Σ5 (430)/(100)[001] asymmetric tilt grain boundary in fluorite NiSi2 by r²SCAN => minimum Ni–Ni separation 2.51 Å, shortest Ni–Si interatomic distance 2.24 Å, minimum Si–Si separation 2.38 Å